First-principles data

monoclinic Mg2P3SbSi2 (space group C2) by PBEsol+D3 → electron effective mass 0.30 m_e
tetragonal zinc silicon nitride (space group I-42d) by HISS → electron effective mass 0.36 m_e
triclinic AlGaS2SeTeZn (space group P1) by DFT-PBEsol (remark: doubtful) → electron effective mass 0.20 m_e
cubic HfLiPtTl (space group F-43m) by DFT-r2SCAN → electron effective mass 1.17 m_e